First-principles data

Calculations on C6H8B2Te4 in P-1 (at 2 GPa) with HSE06+D3 yield a longest distance from Te to its first shell of neighbours of 1.669 Å and a change in volume of -18.31 %.
Calculations on K4CdZnSn2 in C2/m (C2/m order with 100% unlike pairs) with DFT (PBEsol) (remark: doubtful: the gap is so narrow that the bands may be crossed or inverted) yield a theoretical band gap of 0.11 eV.
With HSE06 hybrid DFT, we obtain for RbNaPb2P2 in P3m1 a density of 5.339 g/cm³, a mean distance to the nearest neighbour of 2.849 Å, a lattice constant a of 4.124 Å, a lattice constant c of 12.35 Å and a mean distance from the P site to its first shell of neighbours of 2.792 Å.
Calculations on C4H12Br6O4Ta2 in P-1 with DFT (PBEsol) (remark: doubtful: it includes the strain energy of another functional's geometry) yield a formation energy of -0.84 eV per atom.
With HSE03, we obtain for Sc2W in I4/mmm (using the U2W cell parameters) a theoretical band gap of 0.00 eV.
Calculations on ZrPd2In5 in I4/mmm with DFT (PBEsol) yield a volume of 19.5 Å³ per atom.
With HSE06 hybrid DFT, we obtain for InMnAu2 in Fm-3m a theoretical band gap of 0.00 eV.
With OFR2, we obtain for Mg7Tl in P-6m2 a formation energy of -0.01 eV per atom.
Calculations on C14H14N4O6 in P-1 (at 0.5 GPa) with DD-RSH-CAM yield a theoretical band gap of 5.83 eV.
With HSE06 hybrid DFT, we obtain for NpBr3 in P63/m (+2.4% biaxial strain in the (0001) plane) a net magnetic moment of 1.00 μB per atom.
With r2SCAN+D3(BJ), we obtain for C18H4Cl4As4S4 in P-1 (-3% uniaxial strain parallel to [001]) an energy relative to the unstrained cell of 1.216 meV/atom and a uniaxial stress, positive in tension of -0.782 GPa.
With rev-vdW-DF2, we obtain for Mo3S5Te in P3m1 a volume of 18.7 Å³ per atom.